Computed values

Compound	Space group	System	Theory	Remark	Result
aqueous conversion of [Ce(H3SiO4)(OH)(H2O)6]⁺ (square antiprismatic, doublet, ligand bound by 1 O, protonated at O ×3) to [Ce(H3SiO4)(OH)(H2O)4]⁺ (octahedral, doublet, ligand bound by 1 O, protonated at O ×3)	-	balanced by liquid water; ligand, in any protonation state: silicate	PBE0-D3(BJ)/SMD//B3LYP-D4 with no outer waters	not checked against measurements	standard ΔG at 25 °C 2.7 kJ/mol
amorphous 1:2:1 indium-gallium-zinc oxide	-	O atom (bonded to 1 In and 2 Ga at 1.84 to 2.18 Å), quenched structure 2, no defects	HSE06 on r2SCAN geometries	such values missed their lab check; a learned potential made the glass	¹⁷O quadrupolar coupling constant C_Q 5.11 MHz
reaction Ru(dmpd)* → Ru* + dmpd* on Ru(10-15)	-	dmpd: 2,4-dimethylpentadienyl	RPBE//rev-vdW-DF2	this method puts whole depositions too far uphill	ΔE of reaction with adsorbates at infinite separation -0.23 eV
tetragonal (P42/nmc) HfO2 co-doped with La on 12.5% and Ge on 6.25% of the cation sites, with compensating vacancies on 3.12% of the O sites	-	stress-free, Hf26La4Ge2O62 SQS supercell, one configuration	r2SCAN+rVV10	the tetragonal cell is distorted, and is tetragonal only on average	crystal density 9.613 g/cm3; effective IR-active phonon frequency 254 cm⁻¹
non-defect Si-O bond near the interface of a-SiO2 covered by a-La2O3	-	2.7 Å into the amorphous SiO2 from interface 1, total charge 0, reaction: Si-O + a free H atom → Si• + H-O	r2SCAN	one path at one site in one model; an end point may not be fully relaxed; may include a change elsewhere in the stack; more than one step, with one saddle converged; not checked against measurements	energy of the transition state relative to the neutral site alone and a free H atom 0.21 eV
SiO2 on the {0001} faces of 4H-SiC	-	C atom (bonded to 1 C at 1.30 Å and 2 Si at 1.83 Å; bonded to the added C; 6.1 Å into the 4H-SiC from the interface at the C face (000-1) of 4H-SiC) at interstitial C (charge +1; spin moment 1 μB; 5.3 Å into the 4H-SiC from the interface at the C face (000-1) of 4H-SiC) in a stack	PBEsol ΔSCF on HSE06 geometries	atoms' shifts narrowly missed their lab check; one small model of the interface; the mean of any spin-split line; includes a move of the unpaired electrons, which photoemission may not show	C 1s BE shift (reference: mean peak position inside defect-free 4H-SiC) 0.80 eV
N occupying the oxygen site in amorphous 10:1:1 In-Ga-Zn oxide	-	O site initially coordinated by four In (2.09, 2.15, 2.26, 2.42 Å), Fermi level at the CBM, chemical potentials from ½N2 and ½O2	r2SCAN	a learned potential made the glass; not checked against measurements, and a related check on crystals missed; a single hole may be bound too weakly; one site in one model	formation energy at charge 0 4.64 eV
bare amorphous InGaZnO4	-	surface O atom (bonded to 2 Ga, and to In of the adsorbate; 0.3 Å below the adsorbate-free surface's top heavy atom) beside intact adsorbed (3-dimethylaminopropyl)dimethylindium, coverage 0.86 per nm²	PBEsol ΔSCF on r2SCAN+rVV10 geometries	its lab check passed, but had no case like this; one small patch, and a learned potential made the glass; partly dissociated, with a bond stretched by over 18%; at best metastable, as a reacted form is lower	O 1s BE (vs. E_vac of the adsorbate-free surface, one-point calibration to experiment) 536.18 eV; XPS chemical shift of O 1s from the substrate component 0.09 eV
zinc-blende BP	F-43m	Be-for-B substitution, charge state -1, free-carrier scattering neglected	PBEsol (partly with r2SCAN force constants) + T-matrix and Boltzmann transport	the same calculation in r2SCAN missed its lab check on dopants that give free carriers	κL at 300 K with 1 × 10¹⁷ defects/cm³ 495 W m-1 K-1; phonon heat conductivity for 1 × 10¹⁸ defects per cubic centimetre at 300 K 492 W m-1 K-1; lattice heat conductivity for 1 × 10¹⁹ defects per cubic centimeter at 300 K 467 W m-1 K-1; κ_latt(300 K) at a defect concentration of 1×10²⁰ cm⁻³ 345 W m-1 K-1; 300 K lattice thermal conductivity at a defect density of 1E21 cm-3 160 W m-1 K-1
yttrium-doped tetragonal ZrO2 (space group P42/nmc) with Y on 6.25% of its cation sites and compensating vacancies on 1.56% of its O sites	-	-1% biaxial strain relative to the polar phase's (111) plane, lowest-energy orientation for this phase, one Zr30Y2O63 SQS cell	LDA	the same calculation in r2SCAN+rVV10 missed its lab check	energy relative to the polar orthorhombic Pca2_1 film -25.7 meV per formula unit
silicon-alloyed rutile TiO2 containing 1 Si in place of Ti per 8 formula units	-	(001) film biaxially strained by -2%, C2/m structure, indexed on the parent rutile cell with a ≤ b, single domain, clamped at constant strain, 0 K	PBEsol	the same calculation in r2SCAN+rVV10 missed its lab check; undoped rutile TiO2 comes out much too soft	through-thickness large-signal dielectric constant κ for a ±1 MV/cm field swing 119; electric-field-induced polarisation normal to the film plane at 1 MV/cm 10.46 μC/cm2; energy density ∫E dP on charging to 1 MV/cm along the surface normal 5.14 J/cm³
wurtzite BeO	P63mc	Mg on Be's site, neutral, 1e20 defects/cm³, 300 K, relaxation-time approximation	HSE06 (partly with r2SCAN force constants) + T-matrix and Boltzmann transport	the same calculation in r2SCAN missed its lab check	frequency at which the cumulative κL reaches 50% of its total 10 THz; cutoff phonon mean free path for 50% accumulation of κ_lat 56 nm
amorphous SiO2 with a surface Si-CH3 density of 4.1 nm⁻²	-	O atom (bonded to C and Si of the surface) of reacted atomic O (turned into CH3O (with CH3 from the slab, on Si)), adsorbate coverage of 0.69 per nm²	PBEsol ΔSCF on r2SCAN+rVV10 geometries	its lab check passed, but had no case like this; one small patch, and a learned potential made the glass; other products may be lower	O 1s BE (vs. E_vac of the adsorbate-free surface, one-point calibration to experiment) 537.32 eV; XPS chemical shift of O 1s from the substrate component 0.02 eV
asymmetric Σ75 grain boundary (3 -4 0)/(2 -11 10) (52.2°) of Rh (fcc) with C at the interface	-	most stable arrangement found, 1.85 solute atoms per nm²	LAK + Landauer transport	the same calculation in r2SCAN missed its lab check on pure metals' clean boundaries	solute-induced increase in specific grain boundary resistance 0.032 fΩ m²; RA product 0.435 fΩ m²; mean electron reflectance with the (3 -4 0) grain as the incident side 50.7 %; mean electron reflectance with the (2 -11 10) grain as the incident side 50.2 %; conductance per area from the Landauer formula 1.161 ×10¹⁵ S/m²
a free-standing (001) film of 4 cation layers cut from tetragonal (P42/nmc) ZrO2	-	indexed on a 3.6 × 3.6 × 5.2 Å cell, with 2 H2O taken up on each face per 26 Å² cell	HSE06 on r2SCAN+rVV10 geometries	not checked against measurements; the film left that phase as it relaxed, and what it became depends on the search	slab energy in excess of the bulk crystal and free H2O at 0 K, divided by the total area of both surfaces -0.074 J m-2; E_form from bulk monoclinic P21/c and free molecular H2O at 0 K 65.3 meV per cation
wurtzite-type GaN with lithium substituted on 12.5% and zirconium on 25% of the cation sites	-	fully relaxed, single Ga30Zr12Li6N48 SQS, single domain	HSE06	not checked against measurements	stiffness tensor element c11 254 GPa; stiffness tensor element c12 118 GPa; stiffness tensor element c13 104 GPa; stiffness tensor element c33 162 GPa; stiffness tensor element c44 77 GPa
gas-phase electron-impact dissociative ionization e + As(O)H → AsH⁺ + O + 2e	-	-	B2GP-PLYP-D3(BJ)//ωB97X-D3(BJ)	not checked against measurements	thermochemical reaction threshold ΔE(0 K) 14.09 eV
monoclinic (P21/c) HfO2 with Y on 12.5% of the cation sites and compensating vacancies on 3.12% of the O sites	-	clamped to the polar phase's (111) plane at +2% biaxial strain, in its own lowest orientation, one quasi-random Hf28Y4O62 cell	r2SCAN+rVV10	not checked against measurements	computed bandgap energy (counting any defect levels) 4.19 eV
interstitial Na atom in fluorinated silicate glass (SiOF) containing 7% F	-	for q = +1, averaged over cells with only the lowest-energy site of each counted	r2SCAN	the glass is a bond-switching model	Bader charge on the Na atom 0.93 e; total spin magnetic moment 0 μB
diamond cubic Si	-	substitutional Te adjacent to a vacancy, charge -1, spin 1/2, about Cs symmetry, nucleus: Te with 3 Si at 2.62 to 2.64 Å, part of the defect, 3.32 Å from the atom with the most spin	HSE06	-	net unpaired spin inside the atomic Voronoi polyhedron 0.017 electrons; atomic s spin population ρs (PAW sphere) -0.001 electrons; integrated p spin density inside the atomic PAW sphere -0.012 electrons; d-projected spin magnetization within the atom's PAW sphere 0.012 electrons
capture of a free electron by vapor-phase CH3CHFCH3 with dissociation to CH3CHF⁻ + CH3	-	parent molecule: 2-fluoropropane	CCSD(T)//ωB97X-D3(BJ)	not checked against measurements	thermochemical reaction threshold ΔE(0 K) 3.80 eV
transition state for the gas-phase protolysis reaction WOCl4 + N2H4 → WO(NH2NH)Cl3 + HCl	-	singlet PES	ωB97X-D3(BJ)	-	absolute frequency of the imaginary mode 701 cm⁻¹; Hirshfeld partial charge summed over the first reactant's atoms -0.40 e
a free-standing (010) film of 6 cation layers cut from monoclinic (P21/c) Hf0.5Zr0.5O2	-	Hf and Zr in alternate planes, with 1 × (O replaced by NH) on each face per 27 Å² cell	r2SCAN+rVV10	not checked against measurements	surface excess stress parallel to the cell edge of length 5.11 Å (positive values indicate tension) 0.38 N/m; surface stress τ transverse to the 5.11 Å unit-cell edge (τ > 0 tensile) 4.04 N/m; shear surface stress along the 5.11 Å cell edge (absolute value) 1.05 N/m
Heusler ScCu2Ga	-	r2SCAN-relaxed structure	PBEsol	-	average Fermi velocity 6.57 ×10⁵ m/s